Simulation summary

We ran r2SCAN+rVV10 on rescaled PBEsol geometries on the step along [001] on the (110) surface of RuAl (space group Pm-3m) (unreconstructed, one layer high, from the vicinal (430) surface with terraces 14.7 Å wide, lowest-energy edge termination in PBEsol at midway chemical potentials, whose least coordinated atom is Al with 8 neighbours, with 0.5 more Al atoms per period than the crystal and its terraces would have) (remark: this method missed its lab check; the unreconstructed terrace may be unstable against steps) and found that its step formation energy per period (chemical potentials midway between the pure elements' limits) is -309 meV, its step formation energy per length (chemical potentials midway between the pure elements' limits) is -103.6 meV/Å, its step formation energy per period (Ru-rich, at pure Ru's chemical potential) is 41 meV and its step formation energy per period (Al-rich, at pure Al's chemical potential) is -659 meV. When the B step edge (close-packed, triangular microfacet) on the (111) face of NiSi<sub>2</sub> (C1 (fluorite) structure, non-reconstructed stepped (331) surface, whole Si-Ni-Si sandwich outermost, stoichiometric one-layer steps between 7.7 Å terraces, energetically most favourable edge in PBEsol halfway between the chemical potential limits, edge coordination down to 6 at Ni) is calculated with LDA on rescaled PBEsol geometries (remark: the same calculation in r2SCAN+rVV10 missed its lab check), the step formation energy per period is 444 meV and the step formation energy per length is 117.0 meV/Å.